First-principles data

A vanadium-for-molybdenum substitution in BaMoO4 (I4_1/amd, tetragonal) (on 1 of 8 sublattice sites) was studied in DFT (r2SCAN), where its net μ_spin per cell equals 1 μB and its largest local magnetic moment (spin contribution) equals 0.252 μB.